Calculated properties

r²SCAN run on tetragonal Co₂N (space group P4₂/mnm, tetragonal) (remark: doubtful: two programs disagree under PBEsol) finished: extinction coefficient at 589 nm = 3.972, refractive index at 193 nm = 0.736, extinction coefficient at 193 nm = 1.464
HSE06+BSE run on monoclinic Nb₂O₅ (space group C2/m, monoclinic) finished: energy of the lowest bright exciton = 3.604 eV, refractive index at 589 nm with excitons = 2.207 [experiment: Nb2O5 (B, C2/c): refractive index = 2.64 (at 632.8 nm)]
GGA-PBEsol run on V₂GaC MAX phase, +1% biaxial strain in the (0001) plane finished: calculated band gap = 0.00 eV
rVV10 run on monoclinic C₇H₅P (space group Pc, monoclinic) finished: volume = 11.8 Å³/atom
MACE-MPA-0 (machine-learned potential) run on trigonal Ti₃NbSe₈ (space group P3̄m1, trigonal) (remark: doubtful: it includes the strain energy of another functional's geometry) finished: formation energy = -1.03 eV/atom
r²SCAN run on Mg6Te5Se (space group C2/m), -2.4% uniaxial strain along [010] finished: volume = 24.9 Å³/atom
r²SCAN run on rhombohedral BaSrZr₂O₆ (space group R3m, rhombohedral), at 5 GPa finished: volume = 14.2 Å³/atom
HSE run on tetragonal ordered Mg₀.₅Cd₀.₅S (space group P4/mmm, tetragonal) finished: bulk modulus = 81 GPa
PET-OMat-S (machine-learned potential) run on A15 Ta₃Au, -3% biaxial strain in the (111) plane, other dimensions held finished: energy relative to the unstrained cell = 41.55 meV/atom, mean in-plane stress, positive in tension = -13.47 GPa
LDA run on Na2AlGaS4 (space group C2) finished: hole mass (harmonic mean over directions) = 0.751 m_e
rVV10 run on monoclinic C₆H₄ClNO (space group P2₁, monoclinic) finished: lattice constant a = 7.167 Å, lattice constant b = 3.689 Å, lattice constant c = 11.51 Å, density = 1.583 g/cm³, mean distance to the nearest neighbour = 1.210 Å, β of the conventional cell = 102.7 °
PET-OMat-S (machine-learned potential) run on cubic Nb₂MoRu (space group Fm3̄m, cubic) finished: formation energy = -0.21 eV/atom
r2SCAN+rVV10 run on tetragonal MoCo₃Si₅ (space group I4̄m2, tetragonal) finished: density of states within about 0.2 eV of the Fermi level = 0.289 states/eV per atom
RPA@r2SCAN run on tetragonal LaV₂B₂ (space group I4/mmm, tetragonal) finished: formation energy = -0.17 eV/atom
HISS run on UV2 (space group Fd-3m) finished: volume = 15.7 Å³/atom
EAM (force field) run on hexagonal Co₅Al (space group P6̄2m, hexagonal), -1% biaxial strain in the (0001) plane finished: volume = 10.6 Å³/atom
rVV10 run on CCl3F (space group Pnma) finished: calculated smallest direct gap = 4.558 eV
PET-OMAD-S (machine-learned potential) run on Ni3Ti-type TiPt₃, -2% biaxial strain in the (0001) plane finished: energy relative to the unstrained cell = 17.88 meV/atom, mean in-plane stress, positive in tension = -10.08 GPa
r²SCAN run on tetragonal AgFeP (space group P4/nmm, tetragonal), at 1.5 GPa finished: volume = 13.7 Å³/atom
PET-OMat-S (machine-learned potential) run on monoclinic TaNbO₅ (space group Pm, monoclinic), +1.6% biaxial strain in the (001) plane finished: volume = 14.6 Å³/atom
HSE run on orthorhombic SrPbGeSe₄ (space group Ama2, orthorhombic), +2.4% shear strain between [100] and [010] finished: onset of strong absorption (10 per μm) = 2.717 eV, reflectance at 589 nm = 26.00 %, refractive index at 589 nm = 3.081, extinction coefficient at 589 nm = 0.000, refractive index at 193 nm = 1.988, extinction coefficient at 193 nm = 1.965
SCAN run on K2CaPbBr6 (space group Fm-3m) finished: electron effective mass = 0.46 m_e
GGA-PBEsol run on Cr4CoNiB4 (space group Pmmm), +1% biaxial strain in the (100) plane finished: volume = 8.7 Å³/atom
r2SCAN+D3(BJ) run on 21H-SiC (space group P3m1, trigonal), -1.5% biaxial strain in the (0001) plane finished: energy relative to the unstrained cell = 9.427 meV/atom, mean in-plane stress, positive in tension = -10.13 GPa